{"compound": "(110)-oriented TaW5Mo4 surface", "space_group": "P4/mmm, no. 123", "system": "slab thickness = 4.5 Å", "method": "r2SCAN+rVV10+SOC", "remark": "doubtful: it includes the strain energy of another functional's geometry", "surface energy σ [J/m2]": 3.50}
{"compound": "(100)-oriented Ba2MgF6 surface", "space_group": "I4/mmm, no. 139", "system": "slab thickness = 4.0 Å", "method": "WC", "conduction band minimum below the vacuum level [eV]": 0.57}
{"compound": "Si5GeSn4", "space_group": "I-4m2", "method": "DFT-LDA", "computed largest spacing between adjacent energy levels near the Fermi level [eV]": 0.208, "computed gap between the highest occupied and lowest unoccupied levels [eV]": 0.208}
{"compound": "Ru4Pd4Sb3As", "space_group": "P-43m, no. 215", "method": "DFT (PBEsol)", "volume per atom [A^3/atom]": 17.5}